one adsorbed Al atom at a B-type step (triangular microfacet) of Al(111) with an alternating Al–Ge step edge was studied in r2SCAN+rVV10 (remark: this method missed its lab check on barriers; the adatom is metastable, as it's lower once it enters or rearranges the surface; the added element's arrangement is assumed), where its diffusion barrier for hops on the terrace above the step equals 0.119 eV, its activation energy for adatom hopping along the foot of the step equals 0.306 eV, its step-down diffusion barrier via the hopping mechanism, relative to the upper-edge site equals 0.091 eV, its excess energy of the hop-down transition state over the terrace-hop transition state equals 0.089 eV, its interlayer diffusion barrier by the exchange (push-out) mechanism, from the upper step edge equals 0.021 eV and its E_ES (exchange), descent saddle relative to terrace saddle equals 0.020 eV.